{"formula": "PrMgPt", "sg": "P-62m", "xc": "r2SCAN", "remark": "metallic, and in good metals electrons carry most of the heat", "B/G ratio": 3.26, "longitudinal sound velocity [km s⁻¹]": 3.62, "transverse acoustic velocity [km s⁻¹]": 1.69, "average speed of sound [km s⁻¹]": 1.90, "Θ_D [K]": 199, "minimum lattice thermal conductivity [W/m-K]": 0.48}
{"formula": "LaY2SnN", "sg": "P4/mmm", "xc": "r2SCAN", "5s-projected electron count per Sn site in the occupied bands": 1.3, "normalized first moment of the occupied Sn 5s projected density of states about E_F [eV]": -7.76, "5p-projected electron count per Sn site in the occupied bands": 3.0, "normalized first moment of the occupied Sn 5p projected density of states about E_F [eV]": -2.49, "2p-projected electron count per N site in the occupied bands": 4.0, "normalized first moment of the occupied N 2p projected density of states about E_F [eV]": -3.85}